Computed values

Q: What does r2SCAN with HSE06 band edges give for an Al_Ga center in Al1 Ga1 Se6 Zn3 [#146] (optimal growth conditions for forming the defect)?
A: The charge-state +1 formation energy (EF at the VB maximum) is -0.12 eV, the charge-state 0 formation energy (EF at the VB maximum) is -0.02 eV, the charge-state -1 formation energy (EF at the VB maximum) is 2.87 eV and the charge-state -2 formation energy (EF at the VB maximum) is 5.51 eV.

Q: What does r2SCAN with HSE06 band edges give for a Va_N center in distorted antiperovskite Ca3AsN (optimal growth conditions for forming the defect) (remark: further charges may be stable)?
A: The charge-state +3 formation energy (EF at the VB maximum) is -1.32 eV, the charge-state +2 formation energy (EF at the VB maximum) is -1.61 eV, the charge-state +1 formation energy (EF at the VB maximum) is -0.71 eV and the charge-state 0 formation energy (EF at the VB maximum) is 0.99 eV.